{"compound": "HfS3", "space_group": "P21/m", "method": "DFT (LDA)", "electron effective mass [m_e]": 0.62}
{"compound": "Ga2In2S3Se", "system": "two-dimensional crystal", "method": "TPSS", "electron effective mass [m_e]": 0.22}
{"compound": "Br2CY2", "space_group": "R-3m, No. 166", "system": "two-dimensional crystal, 2 ML", "method": "r2SCAN+D3(BJ)", "electron effective mass [m_e]": 0.37}
{"compound": "BaCa2MgSnSiO8", "space_group": "P3", "method": "AM05", "electron effective mass [m_e]": 0.49}
{"compound": "S5SeSn2Zr", "space_group": "Cm, No. 8", "system": "two-dimensional crystal, 2 ML", "method": "rVV10", "electron effective mass [m_e]": 0.91}
{"compound": "AsCuSe2", "space_group": "Pna21, No. 33", "method": "DFT (LDA)", "remark": "doubtful: the gap is so narrow that the bands may be inverted", "electron effective mass [m_e]": 0.65}
{"compound": "zirconium disulfide", "space_group": "R-3m, No. 166", "method": "r2SCAN+D3(BJ)", "electron effective mass [m_e]": 0.50}
{"compound": "wurtzite AlAs", "space_group": "P63mc", "measured": "AlAs (zinc blende, F-43m): electron mass 0.71 m_e (density-of-states)", "method": "HISS", "electron effective mass [m_e]": 0.29}
{"compound": "AgGaP2S6", "space_group": "C2", "method": "r2SCAN+D3(BJ)", "electron effective mass [m_e]": 0.39}
{"compound": "Hf3S3Se5Ti", "space_group": "Pm, No. 6", "system": "two-dimensional crystal, 1-layer", "method": "r2SCAN+D3(BJ)", "electron effective mass [m_e]": 0.40}
{"compound": "ScInS3", "space_group": "P21/m", "system": "sheet, 2 layers", "method": "HSEsol", "electron effective mass [m_e]": 0.64}
{"compound": "Mo3S6Se4W2", "space_group": "Cm, No. 8", "method": "EV93", "remark": "doubtful", "electron effective mass [m_e]": 0.78}
{"compound": "Ba4GeO8Si", "space_group": "Pm, No. 6", "method": "DFT (r2SCAN)", "electron effective mass [m_e]": 0.48}
{"compound": "CaGeO4Pb", "space_group": "Fdd2, No. 43", "method": "hybrid DFT (HSE06)", "remark": "doubtful", "electron effective mass [m_e]": 1.34}
{"compound": "Pb6S2SeTe3", "space_group": "Pmmm, No. 47", "method": "r2SCAN+rVV10", "remark": "doubtful", "electron effective mass [m_e]": 0.17}
{"compound": "AgAl2In3Se8", "space_group": "P-4", "method": "DFT-PBEsol", "electron effective mass [m_e]": 0.12}
{"compound": "SrS2O", "space_group": "Aea2", "method": "DFT-PBEsol", "electron effective mass [m_e]": 0.86}
{"compound": "Cl6Cu2Sn", "space_group": "R3, No. 146", "system": "two-dimensional crystal, 1-layer", "method": "r2SCAN+D3(BJ)", "electron effective mass [m_e]": 0.55}
{"compound": "Al5P2Sb3", "space_group": "Imm2, No. 44", "method": "SCAN+rVV10", "remark": "doubtful", "electron effective mass [m_e]": 0.36}
{"compound": "PtS5Se5Sn4", "space_group": "Cm, No. 8", "system": "two-dimensional crystal, 2 ML", "method": "r2SCAN+D3(BJ)", "remark": "doubtful", "electron effective mass [m_e]": 0.44}
{"compound": "silicon diselenide", "space_group": "P-4m2, No. 115", "system": "two-dimensional crystal, 2 ML", "method": "r2SCAN+D3(BJ)", "electron effective mass [m_e]": 0.24}
{"compound": "MgAlGaS2Se2", "space_group": "P1", "method": "DFT (r2SCAN)", "electron effective mass [m_e]": 0.28}
{"compound": "AuLaO", "space_group": "R-3m, No. 166", "method": "DFT-PBEsol", "electron effective mass [m_e]": 0.60}
{"compound": "Br5Ca4P", "space_group": "C2/m, No. 12", "method": "DFT-PBEsol", "electron effective mass [m_e]": 0.52}
{"compound": "gallium(III) selenide", "space_group": "C2/m, No. 12", "method": "HISS", "remark": "doubtful", "electron effective mass [m_e]": 0.18}
{"compound": "CaMgN12", "space_group": "F222, No. 22", "method": "WC", "remark": "doubtful", "electron effective mass [m_e]": 0.78}
{"compound": "GaInO4Sr", "space_group": "Imma, No. 74", "method": "SOGGA11", "electron effective mass [m_e]": 0.37}
{"compound": "AtBaNaO6Sr", "space_group": "F-43m, No. 216", "method": "hybrid DFT (HSE06)", "electron effective mass [m_e]": 0.46}
{"compound": "HfSn2SiO8", "space_group": "Immm", "method": "DFT (r2SCAN)", "electron effective mass [m_e]": 0.33}
{"compound": "monocalcium aluminate", "space_group": "P21/m, No. 11", "method": "mBJ", "remark": "doubtful", "electron effective mass [m_e]": 1.73}
{"compound": "Hg3MgS4", "space_group": "P-43m, No. 215", "method": "hybrid DFT (HSE06)", "electron effective mass [m_e]": 0.13}
{"compound": "Al2O5Si", "space_group": "Cmcm, No. 63", "method": "DFT-PBEsol", "electron effective mass [m_e]": 0.40}